DFT results

Formula, System, Method, Remark, Result
asymmetric 58° grain boundary in hexagonal close-packed ruthenium with boundary planes (5 -7 2 11)/(5 -3 -2 -1), -, r2SCAN + Landauer transport, this method missed its lab check, specific resistance 0.828 fΩ m²; mean electron reflection probability (incident from the (5 -7 2 11) grain) 60.0 %; mean electron reflection probability (incident from the (5 -3 -2 -1) grain) 54.1 %; Landauer conductance per area 0.6893 ×10¹⁵ S/m²
reaction Co(Me-amd)* → Co(CH3NC(CH2)NCH3)* + H* on Si-terminated CoSi2(111), "Me-amd: N,N'-dimethylacetamidinate", optB88-vdW//rev-vdW-DF2, this method puts whole depositions too far uphill, reaction energy (each species adsorbed separately) 0.94 eV
the reaction RhH(PF3)3* → Rh(PF3)3* + H* on Si-terminated MnP-type RhSi(011) (axes b < a < c), -, harmonic transition-state theory on optB88-vdW//rev-vdW-DF2, the same calculation in rev-vdW-DF2 missed its lab check on barriers, "log10 of the forward rate constant in s⁻¹ (200 °C) 13.0; log10 of the forward rate constant in s⁻¹ (300 °C) 13.0; log10 of the forward rate constant in s⁻¹ (400 °C) 13.0; log10 of the backward rate constant in s⁻¹ (300 °C, per site at unit coverages) 9.9"
"1,3-CHD/Rh(111)", "chd: 1,3-cyclohexadiene", rev-vdW-DF2, -, zero-point energy change on adsorption -0.03 eV; net Bader charge on the adsorbate -0.11 e; work function change on adsorption (one adsorbate per 1.01 nm²) -0.99 eV; highest harmonic wavenumber of the adsorbate 3029 cm-1